Compound & Symmetry & Case & Functional & Remark & Result \\
\hline
ordered Mg$_{0.25}$Zn$_{0.75}$Te & I$\bar{4}$2m & - & r2SCAN's harmonic phonons, and in part a learned potential's expansion of a structure that it relaxed and DFT didn't & - & ΔE$_{g}$(ZPR) with r²SCAN phonons -66 meV; band gap renormalization at 300 K relative to the static lattice (r2SCAN phonons) -179 meV; temperature derivative of the energy gap at T ≈ 300 K, with r²SCAN phonons -0.509 meV/K \\
ZnBaB$_{2}$O$_{5}$ & C2 & - & DFT (r2SCAN) & - & theoretical band gap E$_{g}$ 4.16 eV \\
Sn$_{2}$Be$_{2}$As$_{3}$P & C2 & - & DFT (r2SCAN) & - & mass density 4.91 g/cm³; formation energy ΔE$_{cp}$ relative to the most competing phases 3 meV/atom; cohesive energy per atom 3.52 eV atom⁻¹ \\
GaGd$_{3}$O$_{6}$ & Cmc2$_{1}$ & - & Boltzmann equation in r2SCAN & - & Wigner coherence term as a fraction of the total lattice thermal conductivity at 300 K (r2SCAN, Boltzmann transport) 7.00 %; mean fractional phonon linewidth ⟨Γ/ω⟩ at T = 300 K from r²SCAN 2.0 % \\
MoBaTeO$_{5}$F$_{2}$ & P2$_{1}$/c & - & HSE06, with r2SCAN's spin-orbit correction & - & theoretical absorber energy bandgap (E$_{g}$) in the photodiode 3.89 eV \\
(0001)-oriented Hf$_{2}$Sc$_{3}$Sb$_{3}$ surface & P6$_{3}$/mcm & - & DFT (r2SCAN) & - & work function 3.17 eV \\
Ru$_{2}$CaAs$_{2}$ & I4/mmm & - & r2SCAN+rVV10 & - & current spin polarization P (majority minus minority) 0.00 %; root mean square Fermi velocity 6.19 10⁵ m/s; minimum directional plasma frequency 3.48 eV; resistivity × mean free path (ρλ) 20.4 10⁻¹⁶ Ω m²; resistivity times electron mean free path along the axis where the product is smallest 15.1 10⁻¹⁶ Ω m²; ρ × λ (worst-case axis) 24.7 10⁻¹⁶ Ω m² \\
Ca$_{2}$Ga$_{2}$SiO$_{8}$H$_{2}$ & I$\bar{4}$2m & - & r2SCAN+rVV10 & - & formation energy from the elements -2.52 eV atom⁻¹ \\
chalcopyrite BeSnAs2 & I-42d & bands: hse06, direction: fastest, kelvin: 600, field: 100, length: 50, height: 1.0 & ensemble Monte Carlo (on r2SCAN's valleys corrected by HSE06, with an input set by hand) & with an input chosen by hand, with couplings borrowed from higher states & Monte Carlo electron mobility along the field at 600 K 170 cm2/V·s \\
SrV3O7 & Pmmn & - & HSE06, on the structure from r2SCAN+U & - & HSE06 electronic dielectric constant 3.50 \\
(010)-oriented CuHf$_{2}$Ge$_{4}$ surface & Cmcm & - & DFT (LDA) & - & work function 4.53 eV \\
L12 MnZn3 & Pm-3m & - & DFT (r2SCAN) & - & bulk modulus K 95 GPa \\
MoBi$_{6}$O$_{12}$ & R$\bar{3}$ & - & DFT (r2SCAN) & - & mass density 8.75 g/cm³; formation energy ΔE$_{cp}$ relative to the most competing phases 31 meV/atom; cohesive energy per atom 4.29 eV atom⁻¹ \\
ordered Ga$_{0.25}$Al$_{0.75}$Sb & P$\bar{4}$3m & - & HSEsol & - & ε$_{inf}$ 10.81; min ω$_{opt}$(Γ) 63 cm^-1; highest phonon frequency at Γ with the non-analytical term correction 347 cm^-1 \\
Mo$_{2}$Nb$_{2}$Ta & Cmcm & - & DFT (r2SCAN) & - & mass density 10.97 g/cm³; formation energy ΔE$_{cp}$ relative to the most competing phases 9 meV/atom; cohesive energy per atom 6.55 eV atom⁻¹; N(E$_{F}$) 0.75 per eV per atom \\
(100)-oriented Ga$_{5}$AgS$_{8}$ surface & P$\bar{4}$ & - & DFT (r2SCAN) & - & surface energy γ 0.50 J/m^2 \\